With r²SCAN+rVV10 shifted to the HSE06 gap, we obtain for Zn(N3)2 [P21/c] a direct absorption onset at α = 1 μm⁻¹ of 5.29 eV, a calculated optical absorption onset relative to Eg of 0.38 eV, a direct absorption onset at α = 10 μm⁻¹ of 5.31 eV, an α_dir(589 nm) of 0.00 per μm and a photovoltaic efficiency limit of a 0.5 μm film from direct optical transitions of 0.0 %.

With r²SCAN shifted to the HSE06 gap, we obtain for Zr5Ti7O24 [Pc] a direct absorption onset at α = 1 μm⁻¹ of 4.92 eV, a calculated optical absorption onset relative to Eg of 0.08 eV, a direct absorption onset at α = 10 μm⁻¹ of 5.05 eV, an α_dir(589 nm) of 0.00 per μm and a photovoltaic efficiency limit of a 0.5 μm film from direct optical transitions of 0.0 %.

Calculations on F2O6PtS2 [P-3] with r²SCAN+rVV10 shifted to the HSE06 gap yield a direct absorption onset at α = 1 μm⁻¹ of 4.27 eV, a calculated optical absorption onset relative to Eg of 0.91 eV, a direct absorption onset at α = 10 μm⁻¹ of 4.55 eV, an α_dir(589 nm) of 0.00 per μm and a photovoltaic efficiency limit of a 0.5 μm film from direct optical transitions of 0.0 %.

Calculations on Cl5Tl3Zn [I4/mcm] with r²SCAN+rVV10 shifted to the HSE06 gap yield a direct absorption onset at α = 1 μm⁻¹ of 4.12 eV, a calculated optical absorption onset relative to Eg of 0.06 eV, a direct absorption onset at α = 10 μm⁻¹ of 4.67 eV, an α_dir(589 nm) of 0.00 per μm and a photovoltaic efficiency limit of a 0.5 μm film from direct optical transitions of 0.0 %.